Simulation summary

At the HSE level, Ta on Zr's site in monoclinic ZrO2 in P21/c (net spin 0 μB at charge +1 and 1 μB at charge 0) shows a generalized coordinate change ΔQ, charge states +1/0 of 1.26 amu^½ Å and a maximum atomic displacement between charge states +1 and 0 of 0.11 Å.

According to r²SCAN, O on C's site next to a vacancy of C in 4H-SiC in P63mc (on the hexagonal site of C and the quasi-cubic site of C, net spin 0 μB at charge +2 and 1 μB at charge +1) has a generalized coordinate change ΔQ, charge states +2/+1 of 1.56 amu^½ Å and a maximum atomic displacement between charge states +2 and +1 of 0.20 Å.

According to DD-r2SCAN, Ge on Si's site next to S on Si's site in diamond cubic Si in Fd-3m (net spin 1 μB at charge +1 and 0 μB at charge 0) has a generalized coordinate change ΔQ, charge states +1/0 of 1.05 amu^½ Å and a maximum atomic displacement between charge states +1 and 0 of 0.12 Å.

At the HISS level, Ti on Hf's site next to interstitial N in monoclinic HfO2 in P21/c (net spin 0 μB at charge +1 and 1 μB at charge 0, in a metastable form at charge +1) (remark: one charge is never the lowest (negative U)) shows a generalized coordinate change ΔQ, charge states +1/0 of 2.64 amu^½ Å and a maximum atomic displacement between charge states +1 and 0 of 0.21 Å.

According to HISS, Ru on Zn's site in wurtzite ZnO in P63mc (net spin 4 μB at charge +2 and 5 μB at charge +1, in a metastable form at charge +2) has a generalized coordinate change ΔQ, charge states +2/+1 of 7.27 amu^½ Å and a maximum atomic displacement between charge states +2 and +1 of 0.91 Å.

According to r²SCAN, the B–vacancy pair in C (carbon) in Fd3̄m (total spin moment of 1 μB in the 0 charge state and 2 μB in the -1 charge state) has a generalized coordinate change ΔQ, charge states 0/-1 of 0.50 amu^½ Å and a maximum atomic displacement between charge states 0 and -1 of 0.10 Å.

According to HSE, a vacancy on the B sublattice in h-boron nitride in P6₃/mmc (overall spin moment 1 μB when the defect charge is -2, 0 μB when it is -3, metastable arrangement when it is -3) (remark: an unsure charge correction) has a generalized coordinate change ΔQ, charge states -2/-3 of 2.17 amu^½ Å and a maximum atomic displacement between charge states -2 and -3 of 0.35 Å.

According to r²SCAN, a P-for-O substitution in beta-gallia (O site, CN = 4 (Ga), d_avg = 2.01 Å, M = 0 μB (q = +5), 1 μB (q = +4)) (remark: it has rearranged away from the named sites; the same atoms are lower as another defect; one charge is never the lowest (negative U); an unsure charge correction) has a generalized coordinate change ΔQ, charge states +5/+4 of 4.12 amu^½ Å and a maximum atomic displacement between charge states +5 and +4 of 0.40 Å.

According to HISS, a vacancy on the N sublattice paired with a B-for-Si substitution in β-silicon nitride (N site, CN = 3 (Si), d_avg = 1.73 Å, M = 0 μB (q = 0), 1 μB (q = -1)) (remark: one charge is never the lowest (negative U)) has a generalized coordinate change ΔQ, charge states 0/-1 of 1.77 amu^½ Å and a maximum atomic displacement between charge states 0 and -1 of 0.23 Å.

At the HISS level, a Li-for-Zn substitution paired with a Li-for-Zn substitution in InGaZnO₄ (IGZO) in P2/m (ordered cations, spin moment of 1 μB in the -1 charge state and 0 μB in the -2 charge state) (remark: the pair isn't bound at some charges) shows a generalized coordinate change ΔQ, charge states -1/-2 of 4.75 amu^½ Å and a maximum atomic displacement between charge states -1 and -2 of 0.35 Å.

According to HISS, a Sb-for-Ga substitution in zinc-blende gallium(III) arsenide (total spin moment of 0 μB in the +2 charge state and 1 μB in the +1 charge state) has a generalized coordinate change ΔQ, charge states +2/+1 of 2.06 amu^½ Å and a maximum atomic displacement between charge states +2 and +1 of 0.10 Å.

At the HISS level, a N interstitial paired with an In-for-Ga substitution in wurtzite gallium(III) nitride in P6₃mc (overall spin moment 2 μB when the defect charge is +1, 1 μB when it is 0, metastable arrangement when it is 0) (remark: the pair isn't bound at some charges) shows a generalized coordinate change ΔQ, charge states +1/0 of 3.06 amu^½ Å and a maximum atomic displacement between charge states +1 and 0 of 0.40 Å.

At the HSE level, V_O near the HfSiO₄/Si(001) interface (in amorphous HfSiO₄, 7.1 Å from interface 1 (HfSiO₄ on the top Si(001) surface), site bonded to 2 Hf and 1 Si) (remark: one site in one model; a nearby site is lower; a lower state of another sort isn't counted; not converged with the cell's size; a lower structure may be missing; this method missed its lab check; includes rebonding) shows an offset ΔQ of the potential energy minima in the configuration coordinate diagram, +2/0 of 16.5 amu^½ Å.

According to HSE, a Si-for-Al substitution in θ-aluminium oxide (Al site, CN = 4 (O), d_avg = 1.77 Å, M = 0 μB (q = +1), 1 μB (q = 0)) (remark: one charge is never the lowest (negative U)) has a generalized coordinate change ΔQ, charge states +1/0 of 2.32 amu^½ Å and a maximum atomic displacement between charge states +1 and 0 of 0.23 Å.

At the HSE level, O_i near the a-Al₂O₃/a-In₃GaZn₂O₈ interface (5.6 Å deep in the a-Al₂O₃ layer measured from interface 1, with bonds to 1 Al and 1 O when charged 0, and to 3 Al when charged -2) (remark: one site in one model; a metastable level; the defect moves or rebonds away from this site; its depth differs with its charge; this method missed its lab check; includes rebonding) shows an offset ΔQ of the potential energy minima in the configuration coordinate diagram, 0/-1 of 19.9 amu^½ Å.

According to DD-r2SCAN, a N-for-O substitution in bixbyite indium sesquioxide in Ia3̄ (total spin moment of 1 μB in the 0 charge state and 0 μB in the -1 charge state) has a generalized coordinate change ΔQ, charge states 0/-1 of 2.69 amu^½ Å and a maximum atomic displacement between charge states 0 and -1 of 0.22 Å.

At the r²SCAN level, a vacancy on the S sublattice in zinc-blende ZnS in F4̄3m (total spin moment of 1 μB in the -1 charge state and 0 μB in the -2 charge state) shows a generalized coordinate change ΔQ, charge states -1/-2 of 3.52 amu^½ Å and a maximum atomic displacement between charge states -1 and -2 of 0.21 Å.

According to r²SCAN, In on P's site in zinc-blende InP in F-43m (net spin 1 μB at charge -1 and 0 μB at charge -2) (remark: one charge would lose its carrier to a band) has a generalized coordinate change ΔQ, charge states -1/-2 of 3.22 amu^½ Å and a maximum atomic displacement between charge states -1 and -2 of 0.13 Å.

According to HISS, antisite Al on the As sublattice in B3 aluminum arsenide (total spin moment of 3 μB in the +1 charge state and 2 μB in the 0 charge state) has a generalized coordinate change ΔQ, charge states +1/0 of 2.07 amu^½ Å and a maximum atomic displacement between charge states +1 and 0 of 0.16 Å.

According to HISS, B on Si's site next to interstitial Cu in α-quartz SiO2 in P3221 (net spin 1 μB at charge -1 and 0 μB at charge -2, in a metastable form at charge -2) (remark: one charge is never the lowest (negative U)) has a generalized coordinate change ΔQ, charge states -1/-2 of 2.72 amu^½ Å and a maximum atomic displacement between charge states -1 and -2 of 0.27 Å.

At the HSE level, a Cu-for-Ga substitution in zinc-blende gallium antimonide (total spin moment of 1 μB in the -1 charge state and 0 μB in the -2 charge state) (remark: depends on the cell's size) shows a generalized coordinate change ΔQ, charge states -1/-2 of 1.42 amu^½ Å and a maximum atomic displacement between charge states -1 and -2 of 0.04 Å.

According to HSE, Au on Hf's site in HfZrO4 in Pc (net spin 0 μB at charge -1 and 1 μB at charge -2) has a generalized coordinate change ΔQ, charge states -1/-2 of 2.02 amu^½ Å and a maximum atomic displacement between charge states -1 and -2 of 0.17 Å.

At the HSE level, an Au-for-Ti substitution in rutile titania in P4₂/mnm (total spin moment of 0 μB in the -1 charge state and 1 μB in the -2 charge state) (remark: depends on the cell's size; a lower state was found) shows a generalized coordinate change ΔQ, charge states -1/-2 of 1.81 amu^½ Å and a maximum atomic displacement between charge states -1 and -2 of 0.15 Å.

At the HSE level, interstitial O near the interface of amorphous HfO2 on amorphous InGaZn4O7 (0.5 Å into the amorphous InGaZn4O7 from interface 1, bonded to 1 Ga + 1 In + 2 Zn at charge 0, bonded to 1 Ga + 1 In + 2 Zn at charge -2) (remark: one site in one model; the glass itself may hold the carrier; includes a wider rearrangement of the stack; the defect moves or rebonds away from this site; this method missed its lab check; includes rebonding) shows an offset ΔQ of the potential energy minima in the configuration coordinate diagram, 0/-2 of 9.3 amu^½ Å.

At the r²SCAN level, an interstitial O atom in w-aluminum nitride (overall spin moment 1 μB when the defect charge is -1, 0 μB when it is -2, metastable arrangement when it is -1) (remark: one charge is never the lowest (negative U)) shows a generalized coordinate change ΔQ, charge states -1/-2 of 2.18 amu^½ Å and a maximum atomic displacement between charge states -1 and -2 of 0.29 Å.

According to DD-r2SCAN, a Fe-for-La substitution in A-lanthanum(III) oxide (total spin moment of 7 μB in the +2 charge state and 6 μB in the +1 charge state) has a generalized coordinate change ΔQ, charge states +2/+1 of 5.62 amu^½ Å and a maximum atomic displacement between charge states +2 and +1 of 0.68 Å.

At the HSE level, an O vacancy near the interface of nitrided SiO2 on Si0.75Ge0.25(110) strained to Si (layer: amorphous SiO₂, distance from interface 1: 3.4 Å, bonded atoms: 2 Si) (remark: one site in one model; one charge is only metastable; this method missed its lab check; includes rebonding) shows an offset ΔQ of the potential energy minima in the configuration coordinate diagram, +2/0 of 12.7 amu^½ Å.

At the HISS level, a Rh-for-Ti substitution in tetragonal strontium titanium oxide (total spin moment of 2 μB in the +1 charge state and 1 μB in the 0 charge state) (remark: depends on the cell's size; may include a distortion of the host itself) shows a generalized coordinate change ΔQ, charge states +1/0 of 1.61 amu^½ Å and a maximum atomic displacement between charge states +1 and 0 of 0.10 Å.

At the r²SCAN level, Zr on Ga's site in zinc-blende GaP in F-43m (net spin 1 μB at charge 0 and 2 μB at charge -1) shows a generalized coordinate change ΔQ, charge states 0/-1 of 0.98 amu^½ Å and a maximum atomic displacement between charge states 0 and -1 of 0.03 Å.

According to r²SCAN, a Sn-for-Y substitution in C-type yttrium(III) oxide (Y site, CN = 6 (O), d_avg = 2.28 Å, M = 0 μB (q = -1), 1 μB (q = -2)) (remark: one charge is never the lowest (negative U)) has a generalized coordinate change ΔQ, charge states -1/-2 of 5.02 amu^½ Å and a maximum atomic displacement between charge states -1 and -2 of 0.36 Å.

According to HSE, a Ga vacancy near the Al₂O₃/As-terminated In₀.₅Ga₀.₅As(001) interface (2.4 Å into In₀.₅Ga₀.₅As from interface 2, lower As-terminated (001) In₀.₅Ga₀.₅As against Al₂O₃, site bonded to 4 As) (remark: one site in one model; one charge is only metastable; the defect moves or rebonds away from this site; not converged with the cell's size; this method missed its lab check; includes rebonding) has an offset ΔQ of the potential energy minima in the configuration coordinate diagram, -1/-3 of 32.6 amu^½ Å.

At the HISS level, an Os-for-Mg substitution in B1 magnesia (total spin moment of 0 μB in the 0 charge state and 1 μB in the -1 charge state) shows a generalized coordinate change ΔQ, charge states 0/-1 of 2.09 amu^½ Å and a maximum atomic displacement between charge states 0 and -1 of 0.26 Å.